bare Ru(0001) surface, reaction Ru(EtCp)(NC4H4) → C11H12NRu* + H* (by C-H scission; Ru(EtCp)(NC4H4) = (ethylcyclopentadienyl)(pyrrolyl)ruthenium) at a full inhibitor layer of aniline (bound by aniline → C6H6N* + ½ H2; 1.9 per nm²), A = 1.57 nm², P = 10 Pa by transition-state theory on r²SCAN+rVV10 (remark: not checked against measurements; a spectator ligand has slipped on or left its metal; assumes that the H is carried off; no path to this product was searched; the inhibitors move aside, over an unknown barrier; with estimated vibrations) -> log10 of net reaction events per site per second at 150 °C, disregarding competing reactions 4.0, log10 of net reaction events per site per second at 250 °C, disregarding competing reactions 4.2, log10 of net reaction events per site per second at 350 °C, disregarding competing reactions 4.1
amorphous Ta2O5 with 4.7 OH per nm², reaction O-H* + Ru(tmm)(CO)3 → O-Ru(CO)3(tmm·H)* (Ru(tmm)(CO)3 = tricarbonyl(trimethylenemethane)ruthenium), 1.27 nm² cell, gas at 10 Pa by transition-state theory on optB88-vdW//r²SCAN+rVV10 (remark: r2SCAN+rVV10 missed its lab check on sticking probabilities; a lower path may exist; one patch of a glass that a learned potential made; the product can fall back, so it assumes a further step that takes 1 s; the slab has a lower form) -> log10 of net reaction events per site per second at 150 °C, disregarding competing reactions -2.9, log10 of net reaction events per site per second at 250 °C, disregarding competing reactions -5.1, log10 of net reaction events per site per second at 350 °C, disregarding competing reactions -6.5, log10 of net reaction events per site per second at 450 °C, disregarding competing reactions -7.6